First-principles data

[r²SCAN+rVV10 shifted to the HSE06 gap] Cs2CdBr4 in P21/c: onset of direct absorption at 1 per μm = 4.67 eV, calculated onset above band gap = 0.06 eV, onset of direct absorption at 10 per μm = 5.26 eV, direct absorption at 589 nm = 0.00 per μm, efficiency of an ideal solar cell 0.5 μm thick by direct absorption = 0.0 %
[r2SCAN] MgPdRhSc in F4̄3m, #216: states at the Fermi level per eV per atom of its element (Sc 3d) = 0.49, states at the Fermi level per eV per atom of its element (Rh 4d) = 0.34, states at the Fermi level per eV per atom of its element (Pd 4d) = 0.24
[r²SCAN+rVV10] PtIr2(NH3)10Cl10 in C2/m: cohesive energy with spin-orbit coupling = 3.46 eV/atom
[r2SCAN] Nd2ReC2 in Pnma: states at Fermi level with spin-orbit coupling = 0.37 per eV per atom
[r2SCAN] Hf4Ru5Ga in P4/mmm: states at the Fermi level = 0.19 per eV per atom
[r2SCAN] LaCoIr2Ga4 in R-3m, 193Ir Mössbauer spectrum: isomer shift against Ir metal (Ir) = 0.04 mm/s
[r2SCAN] Ca₂InPd₅ in I4/mmm, #139: calculated band gap = 0.00 eV
[r2SCAN] As₄Mo in C2/c, #15: formation energy = -0.09 eV per atom